We ran r²SCAN on Heusler Pd2TiAl (Fm-3m) and found that its total solar absorptance of a smooth, flat surface is 46 %, its plasmonic FOM (−Re ε/Im ε) at 633 nm is 0.00, its reflectivity at 633 nm is 46 %, its T_vis (daylight, 10 nm thick film) is 28 %, its reflectance contrast between polarisations at 633 nm is 0 points and its second-largest principal plasma energy ħω_p as a fraction of the largest is 1. We ran r²SCAN on BaPdAl (No. 57) and found that its total solar absorptance of a smooth, flat surface is 44 %, its plasmonic FOM (−Re ε/Im ε) at 633 nm is 0.24, its reflectivity at 633 nm is 60 %, its T_vis (daylight, 10 nm thick film) is 29 % and its reflectance contrast between polarisations at 633 nm is 18 points. When Sr4NiAu (Pmc21) is calculated with r²SCAN, the total solar absorptance of a smooth, flat surface is 40 %, the plasmonic FOM (−Re ε/Im ε) at 633 nm is 0.71, the reflectivity at 633 nm is 65 %, the T_vis (daylight, 10 nm thick film) is 42 %, the reflectance contrast between polarisations at 633 nm is 7 points and the second-largest principal plasma energy ħω_p as a fraction of the largest is 0.93. When YPtAl (Pnma) is calculated with r²SCAN, the total solar absorptance of a smooth, flat surface is 42 %, the plasmonic FOM (−Re ε/Im ε) at 450 nm is 0.22, the reflectivity at 450 nm is 49 % and the reflectance contrast between polarisations at 450 nm is 27 points. When CaCdSn (P-62m) (wavelength: 633, thickness: 10) is calculated with r²SCAN, the total solar absorptance of a smooth, flat surface is 43 %, the T_vis (daylight, 10 nm thick film) is 15 %, the hyperbolic bandwidth is 0.00 eV and the reflectance contrast between polarisations at 633 nm is 6 points. We ran r²SCAN on CaPd2In (No. 225) and found that its total solar absorptance of a smooth, flat surface is 29 %, its plasmonic FOM (−Re ε/Im ε) at 633 nm is 1.15, its reflectivity at 633 nm is 67 % and its T_vis (daylight, 10 nm thick film) is 51 %. We ran r²SCAN on Ba2N (R-3m) and found that its total solar absorptance of a smooth, flat surface is 73 % and its T_vis (daylight, 200 nm thick film) is 1 %. When Li2AuBi2 (No. 141) is calculated with r2SCAN+rVV10, the total solar absorptance of a smooth, flat surface is 46 %. We ran r²SCAN on BaPd2As2 (P4/mmm) and found that its total solar absorptance of a smooth, flat surface is 53 %, its plasmonic FOM (−Re ε/Im ε) at 633 nm is 0.00, its reflectivity at 633 nm is 38 %, its T_vis (daylight, 10 nm thick film) is 43 %, its reflectance contrast between polarisations at 633 nm is 5 points and its second-largest principal plasma energy ħω_p as a fraction of the largest is 1. When LiZnGa (P-6m2) is calculated with r²SCAN, the total solar absorptance of a smooth, flat surface is 29 %, the plasmonic FOM (−Re ε/Im ε) at 250 nm is 1.94, the reflectivity at 250 nm is 72 % and the T_vis (daylight, 10 nm thick film) is 19 %. When BaMg2Tl2 (I4/mmm) is calculated with r²SCAN, the total solar absorptance of a smooth, flat surface is 42 %, the plasmonic FOM (−Re ε/Im ε) at 300 nm is 0.68, the reflectivity at 300 nm is 55 %, the T_vis (daylight, 10 nm thick film) is 31 % and the reflectance contrast between polarisations at 300 nm is 3 points. We ran r²SCAN on Chevrel phase InMo6Se8 (R-3) and found that its total solar absorptance of a smooth, flat surface is 61 %, its T_vis (daylight, 200 nm thick film) is 0.0 %, its second-largest principal plasma energy ħω_p as a fraction of the largest is 0.90, its reflectivity at 555 nm is 42 %, its plasmonic FOM (−Re ε/Im ε) at 555 nm is 0.00 and its reflectance contrast between polarisations at 555 nm is 4 points.